First-principles data

Hf2Nb5C5 (space group P-1) | r2SCAN meta-GGA | modulus of rigidity 126 GPa | tensile modulus 318 GPa
Mg32Hf4BiN3 (space group P-3m1) | r2SCAN meta-GGA | modulus of rigidity 29 GPa | tensile modulus 74 GPa
NaSrSn3GeAs4 (space group R3m) | r2SCAN+rVV10 | modulus of rigidity 32 GPa | tensile modulus 77 GPa
hexagonal boron nitride | r2SCAN+D4 | modulus of rigidity 99 GPa | tensile modulus 242 GPa [experiment: Young's modulus = 84 GPa (hexagonal, ceramic); BN (cubic, F-43m): shear modulus = 405 GPa (polycrystal, 298 K)]
Sb8Te3 (space group R-3m) | r2SCAN+D4 | modulus of rigidity 12 GPa | tensile modulus 32 GPa
Y2RhPt5 (space group P-3m1) | r2SCAN meta-GGA | modulus of rigidity 79 GPa | tensile modulus 207 GPa
ZrNbNi6 (space group Cmmm) | GGA-PBEsol | modulus of rigidity 90 GPa | tensile modulus 236 GPa
Zr10Rh9Bi10 (space group C222) | r2SCAN meta-GGA | modulus of rigidity 53 GPa | tensile modulus 140 GPa
Li2BiNbO6 (space group R3) | r2SCAN meta-GGA | modulus of rigidity 83 GPa | tensile modulus 203 GPa
Ru13Ir14 (space group Fm-3m) | r2SCAN meta-GGA | modulus of rigidity 234 GPa | tensile modulus 576 GPa
Ir3O7 (space group P2_1/c) | r2SCAN meta-GGA | modulus of rigidity 86 GPa | tensile modulus 226 GPa
CrSi2-type niobium digermanide | r2SCAN+rVV10 | modulus of rigidity 120 GPa | tensile modulus 288 GPa
BaMn2Bi2 (space group P-3m1) | r2SCAN+rVV10 | modulus of rigidity 22 GPa | tensile modulus 56 GPa
ScAlGe3O9 (space group P-1) | r2SCAN meta-GGA | modulus of rigidity 106 GPa | tensile modulus 274 GPa
ScRhSi (space group Pnma) | r2SCAN meta-GGA | modulus of rigidity 82 GPa | tensile modulus 210 GPa
Li5Zn2N3 (space group R-3m) | r2SCAN meta-GGA | modulus of rigidity 59 GPa | tensile modulus 144 GPa
Re7CN2 (space group P-6m2) | r2SCAN meta-GGA | modulus of rigidity 158 GPa | tensile modulus 416 GPa
Ni3Be2 (space group P4/mmm) | r2SCAN meta-GGA | modulus of rigidity 106 GPa | tensile modulus 270 GPa
ScHf5N3 (space group C2/m) | r2SCAN meta-GGA | modulus of rigidity 95 GPa | tensile modulus 244 GPa
Sc3ZrAlSi2Te (space group Cmcm) | r2SCAN+rVV10 | modulus of rigidity 53 GPa | tensile modulus 129 GPa
CoSbSe (space group P2_13) | r2SCAN+rVV10 | modulus of rigidity 88 GPa | tensile modulus 210 GPa
Ti2TaAl2C2 (space group R-3m) | r2SCAN meta-GGA | modulus of rigidity 45 GPa | tensile modulus 124 GPa
Ni2RuPt4Ag2 (space group P-3m1) | r2SCAN meta-GGA | modulus of rigidity 72 GPa | tensile modulus 192 GPa
Mo9Pd2Pt (space group C2/m) | GGA-PBEsol | modulus of rigidity 104 GPa | tensile modulus 277 GPa